Simulation summary

r²SCAN+SOC predicts that the Pd3PtW2 (110) surface (Pmm2) (4.5 Å thick film) (remark: doubtful: it includes the strain energy of another functional's geometry) has a surface energy of 2.0 J/m². r2SCAN gives the Al2PtSr (11-20) surface (R-3m) (10.8 Å thick film) a surface energy of 1.2 J/m².